Calculated properties

[HSE06@PBE] B2 KCl (Pm-3m): calculated VBM–CBM gap = 6.09 eV [experiment: KCl (phase not stated): band gap 8.5 eV (approximate, exciton absorption not clearly separated, optical absorption)]
[PBE+D3(BJ)] HfTiS4 (P2/m): lowest zone-center optical phonon frequency (negative if imaginary) = -77.33 cm-1